Calculations on double perovskite barium indium tantalate with an estimate of Eu²⁺'s light (r2SCAN+U ΔSCF and a learned potential's force constants) yield an estimated Stokes shift of Eu²⁺ of 0.17 eV and an estimated width of Eu²⁺'s emission band at 300 K of 173 meV.